First-principles data

Formula	Symmetry	Case	Theory	Remark	Result
rhombohedral perovskite lanthanum aluminum oxide	-	complex formed by an interstitial H atom and a Ca substitutional on La, most stable configuration of each charge state	DD-r²SCAN	rough, as the host's stress is far from linear; not checked against measurements	relaxation volume in charge state +1 with the Fermi level at the valence band maximum 1.9 Å3; relaxation volume in charge state +1 with the Fermi level at the conduction band minimum 0.6 Å3
gallium(III) phosphide	-	complex formed by a vacancy on the Ga sublattice and a Zn substitutional on Ga, at the lowest point of the migration energy curve	HSE06 hybrid DFT	the pair may not be bound; a rival form or path lies close; not checked against measurements	relaxation volume in charge state -4 with the Fermi level at the valence band maximum -10.0 Å3; relaxation volume in charge state -4 with the Fermi level at the conduction band minimum 2.9 Å3
bixbyite yttrium(III) oxide	-	vanadium substitutional on Y, most stable configuration of each charge state	HSE06 hybrid DFT	not checked against measurements	defect relaxation volume for q = 0 -12.2 Å3
CuAu-I ordered In0.5Ga0.5As	P-4m2	Ag substitutional on Ga, ordered alloy, lowest-energy configuration for each charge state	HSE06 hybrid DFT	the spin is unsure; not checked against measurements	defect relaxation volume for q = 0 4.7 Å3; rate of change of formation energy with (001) in-plane biaxial tensile strain at charge 0 -129 meV/%; dE_f/dε for uniaxial stress along tetragonal [100], tension positive, charge state 0 -63 meV/%
aluminum arsenide	-	complex formed by a vacancy on the Al sublattice and an O substitutional on As, most stable configuration of each charge state	HSE06 hybrid DFT	not checked against measurements	relaxation volume in charge state -2 with the Fermi level at the valence band maximum -34.1 Å3; relaxation volume in charge state -2 with the Fermi level at the conduction band minimum -27.4 Å3; rate of change of the formation energy with equibiaxial tensile strain in (001), charge -2, Fermi level at the top of the valence band 169 meV/%; minimum ∂E_form/∂ε over orientations, uniaxial tension along [110] with lateral relaxation, charge state -2, Fermi level at Ev 51 meV/%; max ∂E_form/∂ε for [110] uniaxial stress, tension positive, maximum taken over orientations, charge state q = -2, εF = VBM 114 meV/%
gallium(III) nitride	-	complex formed by a Sn substitutional on Ga and a Li substitutional on Ga, most stable configuration of each charge state	DD-r²SCAN	not checked against measurements	relaxation volume in charge state -1 with the Fermi level at the valence band maximum 6.8 Å3; relaxation volume in charge state -1 with the Fermi level at the conduction band minimum 0.8 Å3; rate of change of the formation energy with equibiaxial tensile strain in (001), charge -1, Fermi level at the top of the valence band -141 meV/%; minimum ∂E_form/∂ε over orientations, uniaxial tension along [100] with lateral relaxation, charge state -1, Fermi level at Ev -48 meV/%; max ∂E_form/∂ε for [100] uniaxial stress, tension positive, maximum taken over orientations, charge state q = -1, εF = VBM -46 meV/%
alpha-aluminium oxide	R-3c	complex formed by a Cl substitutional on O and a Ca substitutional on Al, most stable configuration of each charge state	DD-r²SCAN	not checked against measurements	defect relaxation volume for q = 0 22.0 Å3; rate of change of formation energy with (001) in-plane biaxial tensile strain at charge 0 -710 meV/%; strain sensitivity of the defect formation energy under [100] uniaxial tensile stress, signed minimum over orientations (q = 0) -271 meV/%; strain sensitivity of the defect formation energy under [100] uniaxial tensile stress, signed maximum over orientations (q = 0) -223 meV/%
sinoite (disilicon dinitride oxide)	-	complex formed by a F substitutional on O and a F substitutional on O, most stable configuration of each charge state	DD-r²SCAN	the pair may not be bound; not checked against measurements	relaxation volume in charge state +2 with the Fermi level at the valence band maximum -2.0 Å3; relaxation volume in charge state +2 with the Fermi level at the conduction band minimum 18.2 Å3; rate of change of the formation energy with equibiaxial tensile strain in (001), charge +2, Fermi level at the top of the valence band 78 meV/%; formation energy change per unit tensile strain under [100] uniaxial stress, q = +2, EF at the valence band maximum 116 meV/%
CaF2	Fm-3m	La on Ca's site next to a vacancy of F, in its lowest form at each charge	r2SCAN meta-GGA	not checked against measurements	relaxation volume in charge state -1 with the Fermi level at the valence band maximum 18.4 Å3; relaxation volume in charge state -1 with the Fermi level at the conduction band minimum 7.7 Å3
hexagonal lanthanum(III) oxide	-	complex formed by a Hf substitutional on La and a Hf substitutional on La, most stable configuration of each charge state	HSE06 hybrid DFT	depends on the cell's size; not checked against measurements	relaxation volume in charge state +2 with the Fermi level at the valence band maximum -4.1 Å3; relaxation volume in charge state +2 with the Fermi level at the conduction band minimum -2.4 Å3; rate of change of the formation energy with equibiaxial tensile strain in (001), charge +2, Fermi level at the top of the valence band 264 meV/%; minimum ∂E_form/∂ε over orientations, uniaxial tension along [100] with lateral relaxation, charge state +2, Fermi level at Ev 33 meV/%; max ∂E_form/∂ε for [100] uniaxial stress, tension positive, maximum taken over orientations, charge state q = +2, εF = VBM 58 meV/%
gallium(III) arsenide	-	complex formed by an interstitial H atom and a S substitutional on As, most stable configuration of each charge state	DD-r²SCAN	the pair may not be bound	relaxation volume in charge state +2 with the Fermi level at the valence band maximum 12.5 Å3; relaxation volume in charge state +2 with the Fermi level at the conduction band minimum 48.8 Å3; min. slope of formation energy vs. (001) biaxial tensile strain across orientational variants of the defect, q = +2, EF = VBM -71 meV/%; largest (most positive) strain derivative of the formation energy among defect orientations, (001) biaxial tension, charge state +2, Fermi level at the valence band maximum -65 meV/%; minimum ∂E_form/∂ε over orientations, uniaxial tension along [110] with lateral relaxation, charge state +2, Fermi level at Ev -48 meV/%; max ∂E_form/∂ε for [110] uniaxial stress, tension positive, maximum taken over orientations, charge state q = +2, εF = VBM -17 meV/%
ordered Hf0.5Zr0.5O2	Pc	complex formed by a Si substitutional on Hf and an Al substitutional on Hf, ordered alloy, lowest-energy configuration for each charge state	HSE06 hybrid DFT	not checked against measurements	relaxation volume in charge state -1 with the Fermi level at the valence band maximum 1.4 Å3; relaxation volume in charge state -1 with the Fermi level at the conduction band minimum -0.3 Å3; rate of change of the formation energy with equibiaxial tensile strain in (001), charge -1, Fermi level at the top of the valence band -98 meV/%; formation energy change per unit tensile strain under [100] uniaxial stress, q = -1, EF at the valence band maximum -86 meV/%
zinc(II) selenide	-	complex formed by a vacancy on the Zn sublattice and a Cl substitutional on Se, most stable configuration of each charge state	r2SCAN meta-GGA	not checked against measurements	relaxation volume in charge state -1 with the Fermi level at the valence band maximum -11.5 Å3; relaxation volume in charge state -1 with the Fermi level at the conduction band minimum -22.0 Å3; rate of change of the formation energy with equibiaxial tensile strain in (001), charge -1, Fermi level at the top of the valence band 39 meV/%; minimum ∂E_form/∂ε over orientations, uniaxial tension along [110] with lateral relaxation, charge state -1, Fermi level at Ev 17 meV/%; max ∂E_form/∂ε for [110] uniaxial stress, tension positive, maximum taken over orientations, charge state q = -1, εF = VBM 23 meV/%
alpha-quartz silicon dioxide	P3_221	complex formed by a vacancy on the Si sublattice and a Ge substitutional on Si, most stable configuration of each charge state	HSE06 hybrid DFT	depends on the cell's size; not checked against measurements	defect relaxation volume for q = 0 -9.4 Å3; rate of change of formation energy with (001) in-plane biaxial tensile strain at charge 0 -76 meV/%; strain sensitivity of the defect formation energy under [100] uniaxial tensile stress, signed minimum over orientations (q = 0) -111 meV/%; strain sensitivity of the defect formation energy under [100] uniaxial tensile stress, signed maximum over orientations (q = 0) 55 meV/%
4H-silicon carbide	-	complex formed by a Mg substitutional on Si and a Ga substitutional on Si, most stable configuration of each charge state	HSE06 hybrid DFT	not checked against measurements	defect relaxation volume for q = 0 11.9 Å3; rate of change of formation energy with (001) in-plane biaxial tensile strain at charge 0 -350 meV/%; strain sensitivity of the defect formation energy under [100] uniaxial tensile stress, signed minimum over orientations (q = 0) -140 meV/%; strain sensitivity of the defect formation energy under [100] uniaxial tensile stress, signed maximum over orientations (q = 0) -135 meV/%
Ru2Al3	I4/mmm	interstitial B atom, lowest-energy site, B coordinated by 2 Al and 4 Ru	r2SCAN meta-GGA	rough, from a coarse k-mesh	defect relaxation volume 9.8 Å3
baddeleyite-type hafnium dioxide	-	complex formed by a Ti substitutional on Hf and a S substitutional on O, most stable configuration of each charge state	HSE06 hybrid DFT	not checked against measurements	defect relaxation volume for q = 0 10.9 Å3; rate of change of formation energy with (001) in-plane biaxial tensile strain at charge 0 -61 meV/%; strain derivative of the defect formation energy under uniaxial tension along [100], charge state 0 -29 meV/%
Ta2N	P-31m	S trapped at a vacancy of N, the lowest of the inequivalent N sites, S next to 6 Ta	r2SCAN meta-GGA	rough, from a coarse k-mesh	defect relaxation volume 11.0 Å3
aluminum nitride	-	complex formed by an O substitutional on N and a Ca substitutional on Al, most stable configuration of each charge state	HSE06 hybrid DFT	not checked against measurements	defect relaxation volume for q = 0 10.3 Å3; rate of change of formation energy with (001) in-plane biaxial tensile strain at charge 0 -260 meV/%; strain sensitivity of the defect formation energy under [100] uniaxial tensile stress, signed minimum over orientations (q = 0) -104 meV/%; strain sensitivity of the defect formation energy under [100] uniaxial tensile stress, signed maximum over orientations (q = 0) -69 meV/%
indium(III) phosphide	-	complex formed by a Se substitutional on P and P on the In site, most stable configuration of each charge state	r2SCAN meta-GGA	the pair may not be bound	relaxation volume in charge state +2 with the Fermi level at the valence band maximum 0.7 Å3; relaxation volume in charge state +2 with the Fermi level at the conduction band minimum 28.1 Å3; rate of change of the formation energy with equibiaxial tensile strain in (001), charge +2, Fermi level at the top of the valence band -3 meV/%; minimum ∂E_form/∂ε over orientations, uniaxial tension along [110] with lateral relaxation, charge state +2, Fermi level at Ev -38 meV/%; max ∂E_form/∂ε for [110] uniaxial stress, tension positive, maximum taken over orientations, charge state q = +2, εF = VBM 36 meV/%
theta-TaN	P-6m2	Ni on Ta's site	r2SCAN meta-GGA	not checked against measurements	defect relaxation volume -2.5 Å3; dE_f/dε for biaxial strain in the (001) plane, tension positive 16 meV/%; strain derivative of the defect formation energy under uniaxial tension along [100] 6 meV/%
rutile stannic oxide	P4_2/mnm	complex formed by a Sb substitutional on Sn and a Ga substitutional on Sn, most stable configuration of each charge state	DD-r²SCAN	the pair may not be bound; not checked against measurements	relaxation volume in charge state +2 with the Fermi level at the valence band maximum -4.3 Å3; relaxation volume in charge state +2 with the Fermi level at the conduction band minimum 12.9 Å3
zinc(II) oxide	-	complex formed by a vacancy on the O sublattice and an Ag substitutional on Zn, most stable configuration of each charge state	DD-r²SCAN	not checked against measurements	relaxation volume in charge state +1 with the Fermi level at the valence band maximum 11.6 Å3; relaxation volume in charge state +1 with the Fermi level at the conduction band minimum 14.1 Å3; rate of change of the formation energy with equibiaxial tensile strain in (001), charge +1, Fermi level at the top of the valence band -124 meV/%; minimum ∂E_form/∂ε over orientations, uniaxial tension along [100] with lateral relaxation, charge state +1, Fermi level at Ev -46 meV/%; max ∂E_form/∂ε for [100] uniaxial stress, tension positive, maximum taken over orientations, charge state q = +1, εF = VBM -28 meV/%
silicon	-	complex formed by Zn at a substitutional site and Zn at a substitutional site, most stable configuration of each charge state	DD-r²SCAN	-	relaxation volume in charge state -2 with the Fermi level at the valence band maximum 5.9 Å3; relaxation volume in charge state -2 with the Fermi level at the conduction band minimum 11.3 Å3; rate of change of the formation energy with equibiaxial tensile strain in (001), charge -2, Fermi level at the top of the valence band -46 meV/%; minimum ∂E_form/∂ε over orientations, uniaxial tension along [110] with lateral relaxation, charge state -2, Fermi level at Ev -69 meV/%; max ∂E_form/∂ε for [110] uniaxial stress, tension positive, maximum taken over orientations, charge state q = -2, εF = VBM 27 meV/%
MgO	Fm-3m	N on O's site next to N on O's site, in its lowest form at each charge	r2SCAN meta-GGA	not checked against measurements	relaxation volume in charge state +2 with the Fermi level at the valence band maximum 14.7 Å3; relaxation volume in charge state +2 with the Fermi level at the conduction band minimum 34.3 Å3
zinc-blende ZnS	F-43m	Au on Zn's site, in its lowest form at each charge	DD-r²SCAN	not checked against measurements	defect relaxation volume for q = 0 5.6 Å3; (dE_f/dε_∥)_min over orientations, (001) biaxial strain, tension positive, q = 0 -71 meV/%; largest (most positive or least negative) strain derivative of the formation energy among defect orientations, (001) biaxial tension, q = 0 2 meV/%; strain sensitivity of the defect formation energy under [110] uniaxial tensile stress, signed minimum over orientations (q = 0) -50 meV/%; strain sensitivity of the defect formation energy under [110] uniaxial tensile stress, signed maximum over orientations (q = 0) 13 meV/%
pentatitanium trisilicide	P6_3/mcm	F bound to the Si vacancy, F at a site neighboring 3 Ti	r2SCAN meta-GGA	rough, from a coarse k-mesh	defect relaxation volume -1.0 Å3
β-gallia	-	complex formed by a Zn substitutional on Ga and a F substitutional on O, most stable configuration of each charge state	HSEsol	not checked against measurements	relaxation volume in charge state +1 with the Fermi level at the valence band maximum 4.6 Å3; relaxation volume in charge state +1 with the Fermi level at the conduction band minimum 11.8 Å3
monoclinic ZrO2	P21/c	Ga on Zr's site next to Nb on Zr's site, in its lowest form at each charge	r2SCAN meta-GGA	the pair may not be bound; not checked against measurements	relaxation volume in charge state -2 with the Fermi level at the valence band maximum 0.6 Å3; relaxation volume in charge state -2 with the Fermi level at the conduction band minimum 0.3 Å3
dinickel silicide	Pnma	Br bound to the Si vacancy, Br at a site neighboring 10 Ni	r2SCAN meta-GGA	rough, from a coarse k-mesh	defect relaxation volume 9.5 Å3
rutile germanium oxide	-	interstitial Ti atom, at the lowest point of the migration energy curve	DD-r²SCAN	not checked against measurements	relaxation volume in charge state +2 with the Fermi level at the valence band maximum 26.1 Å3; relaxation volume in charge state +2 with the Fermi level at the conduction band minimum 42.8 Å3
TiAlN2	I41/amd	C migration by the interstitial mechanism, at rest C takes a site of N and pushes that atom out, at the highest saddle for diffusion within the (001) plane, C next to 2 Al and 2 N and 4 Ti	r2SCAN meta-GGA	rough, from a coarse k-mesh	defect relaxation volume 13.2 Å3